Computed values

Zr4RuTe4 (I4/m), (110) surface
functional: DFT-r2SCAN
E_surf: 0.4 J m⁻²

K-phase YSiO2N (No. 15), (112) surface plane
functional: DFT-r2SCAN
E_surf: 1.4 J m⁻²